First-principles data

At the DFT (r2SCAN) level, hexagonal MgAgZn (P-6m2) shows a mean Bader charge (Mg) of 1.56 e, a mean Bader charge (Ag) of -1.08 e and a mean Bader charge (Zn) of -0.48 e. According to DFT (r2SCAN), orthorhombic YTa3C4 (Cmmm) has a mean Bader charge (Y) of 1.75 e, a mean Bader charge (Ta) of 2.02 e and a mean Bader charge (C) of -1.95 e. According to r²SCAN+U, AcCr(PO4)2 (P-3) has a mean Bader charge (Cr) of 2.00 e, a mean Bader charge (Ac) of 2.42 e, a mean Bader charge (P) of 3.88 e and a mean Bader charge (O) of -1.52 e. According to DFT (r2SCAN), orthorhombic MgPtSn (Pnma) has a mean Bader charge (Mg) of 1.61 e, a mean Bader charge (Pt) of -1.91 e and a mean Bader charge (Sn) of 0.30 e. According to r²SCAN+rVV10, monoclinic TlInZrSe3 (P21/m) has a mean Bader charge (Tl) of 0.53 e, a mean Bader charge (In) of 0.64 e, a mean Bader charge (Zr) of 2.02 e and a mean Bader charge (Se) of -1.06 e. At the DFT (r2SCAN) level, B-tantalum pentoxide (C2/c) shows a mean Bader charge (Ta) of 3.05 e and a mean Bader charge (O) of -1.22 e. According to DFT (r2SCAN), Fr2LiGaF6 (P-3m1) has a mean Bader charge (Fr) of 0.95 e, a mean Bader charge (Li) of 0.91 e, a mean Bader charge (Ga) of 2.16 e and a mean Bader charge (F) of -0.83 e. At the DFT (r2SCAN) level, tetragonal Co8NiSi4B2 (I-42m) shows a mean Bader charge (Co) of -0.11 e, a mean Bader charge (Ni) of -0.46 e, a mean Bader charge (Si) of 0.49 e and a mean Bader charge (B) of -0.29 e. At the DFT (r2SCAN) level, cubic Gd4CoCd (F-43m) shows a mean Bader charge (Gd) of 0.80 e, a mean Bader charge (Co) of -1.97 e and a mean Bader charge (Cd) of -1.25 e. According to r²SCAN+rVV10, tetragonal Rb2ZnSnSe4 (I-42m) has a mean Bader charge (Rb) of 0.80 e, a mean Bader charge (Zn) of 0.81 e, a mean Bader charge (Sn) of 1.27 e and a mean Bader charge (Se) of -0.92 e. According to r²SCAN+rVV10, monoclinic C9H14N2O2 (P21) has a mean Bader charge (C) of 0.47 e, a mean Bader charge (H) of 0.07 e, a mean Bader charge (O) of -1.25 e and a mean Bader charge (N) of -1.31 e. At the DFT (r2SCAN) level, monoclinic Ni4Ir2Pt3 (C2/m) shows a mean Bader charge (Ni) of 0.35 e, a mean Bader charge (Ir) of -0.13 e and a mean Bader charge (Pt) of -0.39 e. At the DFT (r2SCAN) level, hexagonal La3PdCu2In3 (P-62m) shows a mean Bader charge (La) of 1.35 e, a mean Bader charge (Pd) of -1.09 e, a mean Bader charge (Cu) of -0.98 e and a mean Bader charge (In) of -0.34 e. At the DFT (r2SCAN) level, tetragonal LaIr3Ga4 (P4/mmm) shows a mean Bader charge (La) of 1.67 e, a mean Bader charge (Ir) of -1.34 e and a mean Bader charge (Ga) of 0.58 e. According to DFT (r2SCAN), monoclinic Mg2Te3O8 (C2/c) has a mean Bader charge (Mg) of 1.77 e, a mean Bader charge (Te) of 2.37 e and a mean Bader charge (O) of -1.33 e. According to DFT (r2SCAN), tetragonal La2Rh3CuAs4 (P-4m2) has a mean Bader charge (La) of 1.60 e, a mean Bader charge (Rh) of -0.54 e, a mean Bader charge (Cu) of 0.10 e and a mean Bader charge (As) of -0.42 e. According to r²SCAN+U+rVV10, rhombohedral MnPaBr6 (R-3) has a mean Bader charge (Mn) of 1.38 e, a mean Bader charge (Pa) of 2.33 e and a mean Bader charge (Br) of -0.62 e. According to DFT (r2SCAN), orthorhombic LaZn2Al (Amm2) has a mean Bader charge (La) of 1.28 e, a mean Bader charge (Zn) of -0.60 e and a mean Bader charge (Al) of -0.07 e. According to DFT (r2SCAN), Chevrel-phase EuMo6Se8 has a mean Bader charge (Eu) of 1.59 e, a mean Bader charge (Mo) of 0.84 e and a mean Bader charge (Se) of -0.83 e. According to r²SCAN+U, orthorhombic SrNiF5 (P212121) has a mean Bader charge (Sr) of 1.77 e, a mean Bader charge (Ni) of 1.73 e and a mean Bader charge (F) of -0.70 e. According to DFT (r2SCAN), rhombohedral Sc3Pd4Cd (R-3m) has a mean Bader charge (Sc) of 1.62 e, a mean Bader charge (Pd) of -1.24 e and a mean Bader charge (Cd) of 0.10 e. According to DFT (r2SCAN), monoclinic NbSb3O8 (Pc) has a mean Bader charge (Nb) of 2.92 e, a mean Bader charge (Sb) of 2.40 e and a mean Bader charge (O) of -1.27 e. At the DFT (r2SCAN) level, PrRu2B2 (Fddd) shows a mean Bader charge (Pr) of 1.64 e, a mean Bader charge (Ru) of -0.46 e and a mean Bader charge (B) of -0.36 e. According to DFT (r2SCAN), hexagonal Cr4ZnC2As (P-6m2) has a mean Bader charge (Cr) of 1.10 e, a mean Bader charge (Zn) of -0.41 e, a mean Bader charge (C) of -1.59 e and a mean Bader charge (As) of -0.79 e. According to DFT (r2SCAN), hexagonal La8RhIn3 (P63mc) has a mean Bader charge (La) of 0.95 e, a mean Bader charge (Rh) of -2.16 e and a mean Bader charge (In) of -1.82 e. According to r²SCAN+U, dioptase (CuSiO3·H2O) has a mean Bader charge (Cu) of 1.29 e, a mean Bader charge (H) of 0.63 e, a mean Bader charge (Si) of 3.33 e and a mean Bader charge (O) of -1.47 e. According to r²SCAN+rVV10, IF3 (Pnma) has a mean Bader charge (I) of 1.97 e and a mean Bader charge (F) of -0.66 e. According to r²SCAN+rVV10, monoclinic Sr5CaBi4 (C2/m) has a mean Bader charge (Sr) of 1.35 e, a mean Bader charge (Ca) of 1.37 e and a mean Bader charge (Bi) of -2.03 e. At the DFT (r2SCAN) level, Y2HfIr2In3 (Amm2) shows a mean Bader charge (Y) of 1.65 e, a mean Bader charge (Hf) of 1.65 e, a mean Bader charge (Ir) of -1.91 e and a mean Bader charge (In) of -0.38 e. At the r²SCAN+rVV10 level, cubic Rb2AgScI6 (Fm-3m) shows a mean Bader charge (Rb) of 0.88 e, a mean Bader charge (Ag) of 0.44 e, a mean Bader charge (Sc) of 1.79 e and a mean Bader charge (I) of -0.67 e. At the r²SCAN+rVV10 level, C4H4N8 (P21/c) shows a mean Bader charge (C) of 0.41 e, a mean Bader charge (H) of 0.17 e and a mean Bader charge (N) of -0.29 e. At the DFT (r2SCAN) level, tetragonal YSc2GaO (P4/mmm) shows a mean Bader charge (Y) of 1.39 e, a mean Bader charge (Sc) of 1.29 e, a mean Bader charge (Ga) of -2.35 e and a mean Bader charge (O) of -1.62 e.